First-principles data

hybrid DFT (HSE06) gives a neutral O-site vacancy (1-fold site) in Re2CoO8 [P-3, trigonal] (33 atoms/cell) a total magnetization of the cell of 9 μ_B and a maximum spin magnetic moment on a single atom of 2.728 μ_B.

MACE-MPA-0 (machine-learned potential) gives Zn2AuCu5Y8 [I4/mmm, tetragonal] a G_VRH of 34.43 GPa, a polycrystalline Young's modulus (Hill) of 88.46 GPa, a maximum zone-centre phonon frequency ω_max of the modelled cell of 144.2 cm-1, an energy relative to the composition-weighted average of Y4Au3Zn and Y4Cu3Zn in their P4/mmm forms of 1.778 meV atom⁻¹, a Voigt-Reuss-Hill Poisson ratio ν_VRH of 0.285 and a speed of sound (longitudinal, polycrystalline) of 4.231 km/s.